Calculated properties

- methylated amorphous SiO2 (a model of SiOCH), with 2.8 Si-CH3 and 1.4 OH per nm², reaction O-H* + Ru(EtCp)(NC4H4) → O-Ru(EtCp)* + pyrrole (Ru(EtCp)(NC4H4) = (ethylcyclopentadienyl)(pyrrolyl)ruthenium), 1.45 nm² cell, gas at 10 Pa: transition-state theory on r2SCAN+rVV10 (remark: this method missed its lab check on sticking probabilities; one patch of a glass that a learned potential made; the slab may have a lower form) Arrhenius activation energy of the surface reaction starting from the adsorbed state at 250 °C 1.21 eV, log10 A (s⁻¹), reaction from the adsorbed state, 250 °C 12.3, log10 of the rate constant from the adsorbed state in s⁻¹ at 250 °C 0.6, decadic logarithm of the reverse reaction rate constant, k in s⁻¹, at 250 °C 8.6, log10 of the reaction probability per impingement at T = 250 °C -11.4
- β-Si3N4(0001) surface with OH and NH densities of 6.0 and 6.0 nm⁻², respectively, reaction O-H* + MoCp2H2 → O-MoH(C5H5)2* + H2 (MoCp2H2 = bis(cyclopentadienyl)dihydridomolybdenum), at a gas pressure of 10 Pa, in a 1.50 nm² simulation cell: transition-state theory on ωB97M-V//r2SCAN+rVV10 (remark: r2SCAN+rVV10 missed its lab check on sticking probabilities; the slab has a lower form; with estimated vibrations) Arrhenius activation energy of the surface reaction starting from the adsorbed state at 250 °C 1.82 eV, log10 of the rate constant from the adsorbed state in s⁻¹ at 250 °C -4.2, decadic logarithm of the reverse reaction rate constant, k in s⁻¹, at 250 °C -2.2, log10 of the reaction probability per impingement at T = 250 °C -13.5